Simulation summary

r2SCAN run on cubic Laves phase CaPd2 finished: mean vibrational wavenumber of the Ca sublattice = 157 cm^-1, mean vibrational wavenumber of the Pd sublattice = 129 cm^-1
r2SCAN run on Cu3TaTe2S2 in Cmm2 finished: mean vibrational wavenumber of the Cu sublattice = 128 cm^-1, mean vibrational wavenumber of the Ta sublattice = 155 cm^-1, mean vibrational wavenumber of the Te sublattice = 123 cm^-1, mean vibrational wavenumber of the S sublattice = 271 cm^-1
r2SCAN run on Ta3P6TeO24 in R3 finished: centroid of the phonon DOS = 479 cm^-1, TD derived from the average phonon frequency = 918 K, largest phonon band gap = 285 cm^-1, energy of zero-point lattice vibrations = 89.0 meV per atom, cv at 298 K = 0.450 J/(g K)
r2SCAN run on SrSbF5 in P21/c finished: mean vibrational wavenumber of the Sr sublattice = 135 cm^-1, mean vibrational wavenumber of the Sb sublattice = 158 cm^-1, mean vibrational wavenumber of the F sublattice = 260 cm^-1
r2SCAN+rVV10 run on C8H4CuN2O4 in Pnma finished: mean vibrational wavenumber of the Cu sublattice = 195 cm^-1, mean vibrational wavenumber of the C sublattice = 878 cm^-1, mean vibrational wavenumber of the O sublattice = 466 cm^-1, mean vibrational wavenumber of the N sublattice = 753 cm^-1, mean vibrational wavenumber of the H sublattice = 1683 cm^-1
r2SCAN run on scandium iron phosphide (ScFe4P2) in P42/mnm finished: mean vibrational wavenumber of the Sc sublattice = 188 cm^-1, mean vibrational wavenumber of the Fe sublattice = 201 cm^-1, mean vibrational wavenumber of the P sublattice = 309 cm^-1
r2SCAN+rVV10 run on AgIn3As2Se2 in P-4m2 finished: centroid of the phonon DOS = 134 cm^-1, TD derived from the average phonon frequency = 258 K, largest phonon band gap = 0 cm^-1, energy of zero-point lattice vibrations = 25.0 meV per atom, cv at 298 K = 0.251 J/(g K)
r2SCAN run on scandium indium aluminum oxide (ScIn2AlO6) in R3 finished: mean vibrational wavenumber of the Sc sublattice = 293 cm^-1, mean vibrational wavenumber of the In sublattice = 172 cm^-1, mean vibrational wavenumber of the Al sublattice = 387 cm^-1, mean vibrational wavenumber of the O sublattice = 450 cm^-1
r2SCAN run on strontium tin iridium oxide (SrSnIrO6) in P-31c finished: mean vibrational wavenumber of the Sr sublattice = 123 cm^-1, mean vibrational wavenumber of the Sn sublattice = 196 cm^-1, mean vibrational wavenumber of the Ir sublattice = 198 cm^-1, mean vibrational wavenumber of the O sublattice = 445 cm^-1
r2SCAN run on ErBi2O4I in P4/mmm finished: mean vibrational wavenumber of the Er sublattice = 121 cm^-1, mean vibrational wavenumber of the Bi sublattice = 113 cm^-1, mean vibrational wavenumber of the O sublattice = 387 cm^-1, mean vibrational wavenumber of the I sublattice = 74 cm^-1
r2SCAN run on silver zinc fluoride (AgZnF6) in R-3 finished: mean vibrational wavenumber of the Ag sublattice = 232 cm^-1, mean vibrational wavenumber of the Zn sublattice = 192 cm^-1, mean vibrational wavenumber of the F sublattice = 273 cm^-1
r2SCAN+rVV10 run on C8H10N4O2 in P21/c finished: mean vibrational wavenumber of the C sublattice = 891 cm^-1, mean vibrational wavenumber of the H sublattice = 1707 cm^-1, mean vibrational wavenumber of the O sublattice = 450 cm^-1, mean vibrational wavenumber of the N sublattice = 667 cm^-1
r2SCAN run on lithium oxide in Fm-3m finished: mean vibrational wavenumber of the Li sublattice = 473 cm^-1, mean vibrational wavenumber of the O sublattice = 390 cm^-1
r2SCAN run on Egyptian blue (CaCuSi4O10) finished: mean vibrational wavenumber of the Ca sublattice = 204 cm^-1, mean vibrational wavenumber of the Cu sublattice = 224 cm^-1, mean vibrational wavenumber of the Si sublattice = 603 cm^-1, mean vibrational wavenumber of the O sublattice = 515 cm^-1
r2SCAN+rVV10 run on dashkovaite (magnesium formate dihydrate) finished: mean vibrational wavenumber of the Mg sublattice = 324 cm^-1, mean vibrational wavenumber of the H sublattice = 1679 cm^-1, mean vibrational wavenumber of the C sublattice = 919 cm^-1, mean vibrational wavenumber of the O sublattice = 459 cm^-1
r2SCAN run on cobalt tin sulfide (Co3Sn2S2) in R-3m finished: mean vibrational wavenumber of the Co sublattice = 202 cm^-1, mean vibrational wavenumber of the Sn sublattice = 118 cm^-1, mean vibrational wavenumber of the S sublattice = 321 cm^-1
r2SCAN+rVV10 run on potassium zinc telluride (K2ZnTe2) in Ibam finished: mean vibrational wavenumber of the K sublattice = 105 cm^-1, mean vibrational wavenumber of the Zn sublattice = 132 cm^-1, mean vibrational wavenumber of the Te sublattice = 87 cm^-1
r2SCAN run on LaAcO2Te in I4mm finished: mean vibrational wavenumber of the La sublattice = 130 cm^-1, mean vibrational wavenumber of the Ac sublattice = 103 cm^-1, mean vibrational wavenumber of the O sublattice = 357 cm^-1, mean vibrational wavenumber of the Te sublattice = 82 cm^-1
r2SCAN+rVV10 run on ordered W0.75Mo0.25Te1.5Se0.5 in P-6m2 finished: mean vibrational wavenumber of the W sublattice = 150 cm^-1, mean vibrational wavenumber of the Mo sublattice = 211 cm^-1, mean vibrational wavenumber of the Te sublattice = 145 cm^-1, mean vibrational wavenumber of the Se sublattice = 186 cm^-1
r2SCAN run on C36 ScFe2 in P63/mmc finished: mean vibrational wavenumber of the Sc sublattice = 211 cm^-1, mean vibrational wavenumber of the Fe sublattice = 201 cm^-1
r2SCAN run on ruthenium iridium oxide (RuIrO4) in Cmmm finished: mean vibrational wavenumber of the Ru sublattice = 268 cm^-1, mean vibrational wavenumber of the Ir sublattice = 208 cm^-1, mean vibrational wavenumber of the O sublattice = 535 cm^-1
r2SCAN run on barium hafnium zirconium oxide (Ba3HfZr2O9) in P-3m1 finished: mean vibrational wavenumber of the Ba sublattice = 97 cm^-1, mean vibrational wavenumber of the Hf sublattice = 165 cm^-1, mean vibrational wavenumber of the Zr sublattice = 234 cm^-1, mean vibrational wavenumber of the O sublattice = 364 cm^-1
r2SCAN+U run on barium lanthanum manganese oxide (Ba2La2Mn4O11) in Cmmm finished: centroid of the phonon DOS = 297 cm^-1, TD derived from the average phonon frequency = 571 K, largest phonon band gap = 0 cm^-1, energy of zero-point lattice vibrations = 55.3 meV per atom, cv at 298 K = 0.412 J/(g K)
r2SCAN run on PrB3O6 in C2/c finished: mean vibrational wavenumber of the Pr sublattice = 144 cm^-1, mean vibrational wavenumber of the B sublattice = 880 cm^-1, mean vibrational wavenumber of the O sublattice = 538 cm^-1